Calculated properties

1. amorphous InGaZnO4, O atom (neighbours Ga at 1.83 Å (which has 4 O), In at 2.18 Å (6 O), In at 2.21 Å (6 O); 3.71 Å from the defect) at an O vacancy holding one H (charge -1; as H on metal; the missing O was bonded to 1 In and 2 Ga; nearest metals Ga at 1.5 Å, Zn at 1.6 Å, Zn at 2.3 Å, Ga at 2.5 Å and Ga at 3.0 Å): LAK on r2SCAN geometries (remark: such values missed their lab check; a learned potential made the glass; metals trap two of the electrons, and in HSE06 such forms are almost never as stable as charge +1) quadrupole coupling C_Q of ¹⁷O 4.43 MHz, field-gradient asymmetry η 0.38